Formula  System  Functional  Remark  O 1s BE shift (initial state only) vs. mean O BE of the defect-free film [eV]  Initial-state O 1s core-level binding energy shift relative to the same atom in the defect-free structure [eV]
amorphous In-Zn oxide (In:Zn = 1:5)  O atom (bonded to 1 In and 4 Zn; to 4 Zn without the defect; 3.75 Å from the defect) at an O vacancy holding two H (charge +2; as one H on metal and a hydroxyl; the missing O was bonded to 2 In and 2 Zn; nearest metals Zn at 1.8 Å, In at 2.4 Å, In at 2.4 Å, Zn at 2.8 Å and Zn at 3.6 Å)  r²SCAN  not checked against measurements; a learned potential made the glass; without the cell's charged background, about 0.2 eV higher per unit of positive charge; with the core hole its sign may differ  0.06  0.10
a-InGaZnO (In:Ga:Zn = 2:3:1)  O atom (bonded to 1 In and 2 Ga; 2.99 Å from the defect) at an O vacancy holding one H (charge +1; as H on metal; the missing O was bonded to 1 In and 2 Ga; nearest metals Ga at 1.6 Å, In at 2.5 Å, Ga at 2.8 Å, Ga at 2.8 Å and In at 3.2 Å)  r²SCAN  not checked against measurements; a learned potential made the glass; includes a lasting rearrangement of the glass; without the cell's charged background, about 0.2 eV higher per unit of positive charge; with the core hole its sign may differ  0.23  0.27
amorphous Ga2O3 (a-Ga2O3)  O atom (bonded to 2 Ga; to 3 Ga without the defect; 3.00 Å from the defect) at an O vacancy holding two H (charge +2; as one H on metal and a hydroxyl; the missing O was bonded to 3 Ga; nearest metals Ga at 1.8 Å, Ga at 1.9 Å, Ga at 2.3 Å, Ga at 3.0 Å and Ga at 3.7 Å)  r²SCAN  not checked against measurements; a learned potential made the glass; without the cell's charged background, about 0.2 eV higher per unit of positive charge; with the core hole its sign may differ  -0.01  0.07
a-InGaZnO (In:Ga:Zn = 3:2:1)  O atom (bonded to 3 In and 1 Ga; 3.65 Å from the defect) at interstitial H (charge -1; as H on metal; nearest metals In at 1.8 Å, In at 1.9 Å, Ga at 2.9 Å, Ga at 3.0 Å and Ga at 3.1 Å)  r²SCAN  not checked against measurements; a learned potential made the glass; usually not the lowest form at this charge; includes a lasting rearrangement of the glass; without the cell's charged background, about 0.2 eV higher per unit of positive charge; with the core hole its sign may differ  0.52  -0.07